Calculated properties

With r2SCAN ΔSCF, we obtain for an O atom (bonded to 3 Hf at 2.07 to 2.21 Å; 4.2 Å into the amorphous HfO2 from the electrode's outer plane) in a stack of amorphous HfO$_2$ film with TaN(001) top and bottom electrodes (remark: atoms' shifts narrowly missed their lab check; one small model of the interface; the shift's zero is unsure by a few tenths of an eV) an O 1s binding energy shift relative to the average in amorphous HfO$_2$ at 3 to 5.5 Å from the metal of 0.07 eV. With r2SCAN ΔSCF, we obtain for an O atom (bonded to 2 Si at 1.62 Å with an angle of 128°; 4.3 Å into the amorphous SiO2 from the electrode's outer plane) in a stack of a-HfO$_2$/a-SiO$_2$ MIM structure (TiN(001) electrodes, added O dose of 1.7 × 10¹⁴ atoms/cm²) (remark: atoms' shifts narrowly missed their lab check; one small model of the interface; the shift's zero is unsure by a few tenths of an eV; includes this model's interface dipole) an O 1s binding energy shift relative to the average in amorphous HfO$_2$ at 3 to 5.5 Å from the metal of 1.19 eV. With r2SCAN ΔSCF, we obtain for an O atom (of a hydroxyl; neighbours Ga at 1.94 Å (which has 5 O), In at 2.09 Å (5 O); H at 0.987 Å; 0.99 Å from the defect) at interstitial H (charge +1; as a hydroxyl; nearest metals Ga at 2.4 Å, Ga at 2.6 Å, In at 2.6 Å, Ga at 2.8 Å and Ga at 2.9 Å) in amorphous In-Ga-Zn oxide (In:Ga:Zn = 1:4:1) (remark: a learned potential made the glass; includes a lasting rearrangement of the glass; without the cell's charged background, about 0.2 eV higher per unit of positive charge) an E$_B$(O 1s) − ⟨E$_B$(O 1s, defect-free film)⟩ of 0.83 eV. Calculations on an O atom (of a hydroxyl; neighbours Ga at 1.84 Å (which has 4 O), Ga at 2.10 Å (5 O); H at 1.003 Å; 1.0 Å from the defect) at interstitial H (charge -1; as a hydroxyl; nearest metals Ga at 2.5 Å, Ga at 2.5 Å, Ga at 2.8 Å, Ga at 3.0 Å and Ga at 3.0 Å) in non-crystalline Ga$_2$O$_3$ with LAK ΔSCF on r2SCAN geometries (remark: a learned potential made the glass; metals trap two of the electrons, and in HSE06 such forms are almost never as stable as charge +1; includes a lasting rearrangement of the glass; without the cell's charged background, about 0.2 eV higher per unit of positive charge) yield an E$_B$(O 1s) − ⟨E$_B$(O 1s, defect-free film)⟩ of 0.59 eV. With r2SCAN ΔSCF, we obtain for an O atom (neighbours Ga at 1.86 Å (which has 4 O), Ga at 1.98 Å (5 O), In at 2.23 Å (5 O), In at 2.26 Å (5 O); 2.31 Å from the defect) at an O vacancy holding one H (charge +1; as H on metal; the missing O was bonded to 3 In; nearest metals In at 1.9 Å, In at 2.2 Å, In at 2.3 Å, Ga at 2.9 Å and Ga at 3.5 Å) in amorphous InGaZnO4 (cooled at 3 K/ps) (remark: not checked against measurements; a learned potential made the glass; without the cell's charged background, about 0.2 eV higher per unit of positive charge) an E$_B$(O 1s) − ⟨E$_B$(O 1s, defect-free film)⟩ of 0.53 eV. With r2SCAN ΔSCF, we obtain for an O atom (neighbours In at 2.05 Å (which has 5 O), In at 2.17 Å (5 O), In at 2.18 Å (6 O), In at 2.26 Å (6 O); 3.9 Å from the defect) at interstitial H (charge -1; as H on metal; nearest metals In at 1.8 Å, In at 1.9 Å, Ga at 3.1 Å, Ga at 3.3 Å and In at 3.3 Å) in a-InGaZnO (In:Ga:Zn = 10:1:1) (remark: not checked against measurements; a learned potential made the glass; usually not the lowest form at this charge; includes a lasting rearrangement of the glass; without the cell's charged background, about 0.2 eV higher per unit of positive charge) an E$_B$(O 1s) − ⟨E$_B$(O 1s, defect-free film)⟩ of 0.16 eV. With r2SCAN ΔSCF, we obtain for an O atom (neighbours Zn at 1.93 Å (which has 4 O), Zn at 1.96 Å (5 O), In at 2.12 Å (5 O), Zn at 2.32 Å (5 O)) in a-InGaZnO (In:Ga:Zn = 4:2:3) (pristine, quenched model 4) (remark: not checked against measurements; a learned potential made the glass) an E$_B$(O 1s) − ⟨E$_B$(O 1s, defect-free film)⟩ of -0.66 eV. With r2SCAN ΔSCF, we obtain for an O atom (bonded to 2 Zr at 1.94 to 2.02 Å with an angle of 110°; 3.8 Å into the amorphous ZrO2 from the electrode's outer plane) in a stack of amorphous ZrO$_2$ film with TiN(001) top and bottom electrodes (remark: atoms' shifts narrowly missed their lab check; one small model of the interface; the stack has a lower, rebuilt form; the shift's zero is unsure by a few tenths of an eV) an O 1s binding energy shift relative to the average in amorphous ZrO$_2$ at 3 to 5.5 Å from the metal of -0.97 eV.